| Compound | Symmetry | System | Functional | E_vac − EF [eV] |
|---|---|---|---|---|
| Ta2HfC3 (0 0 1) surface | P4/nmm | - | r²SCAN | 3.5 |
| Zr2TiSi | P42/n | (001) surface | r²SCAN | 3.7 |
| Zr2CaO4 (0 2 3) surface | Cmcm | - | r²SCAN | 3.3 |
| AlRu7Ti6 (07-72) surface | R-3 | - | r²SCAN | 3.9 |
| AlHf3N (0 1 1) surface | Cmcm | - | r²SCAN | 3.8 |
| Re5WSc3 (11-20) surface | P63/mcm | - | r²SCAN | 3.7 |
| CaNa8 (1 0 0) surface | I4/mmm | - | r²SCAN | 2.6 |
| Ir3Ru3V (11-20) surface | P63/m | - | r²SCAN | 4.6 |
| Bi3OTe3 (21-31) surface | P63/m | - | r2SCAN+rVV10 | 3.7 |
| Th2CAs (1 0 0) surface | Fd-3m | - | r2SCAN+rVV10 | 3.0 |
| CoSi4 | I4/mmm | (112) surface, no spin | r²SCAN | 4.8 |
| SnGa2Ta5 (0 0 1) surface | Fmmm | - | r²SCAN | 4.0 |
| Cu2Te3 (1 1 0) surface | C2/m | - | r2SCAN+rVV10 | 4.8 |
| AlTa2Ti2C3 MAX phase (10-10) surface | - | - | r²SCAN | 4.2 |
| AlRu6Ti3Si2 (1 0 0) surface | Immm | - | r²SCAN | 4.7 |
| PtZn2O4 (0 1 0) surface | Cm | - | r2SCAN+rVV10 | 6.2 |